First-principles data

formula, space group, system, functional, remark, computed band gap E_g [eV], expt.
Sb2S3, "P2_1/m, monoclinic", -, HSE06+D3, -, 1.46, "Sb2S3 (orthorhombic): band gap = 1.7 eV (0 K, approximate)"
Cd2Zn2Se3Te, "P3m1, trigonal", -, PBEsol+U, -, 0.00, -
BiRuF6, "R-3, rhombohedral", -, DFT (PBEsol), -, 0.00, -
Bi2AsS2, "C2/m, monoclinic", -, HSE06 hybrid DFT, -, 0.76, -
In2VF6, "C2/m, monoclinic", non-spin-polarized, BLYP, -, 0.00, -
SnPt2S3Se3, "P3m1, trigonal", -, HSE06+D3, -, 1.16, -
In5GaP2As4, "P4mm, tetragonal", -, HSE12s, -, 0.00, -
CaReF6, "R-3, rhombohedral", -1.6% axial strain in the [0001] direction, B1WC, doubtful: the cell may not be fully relaxed, 3.53, -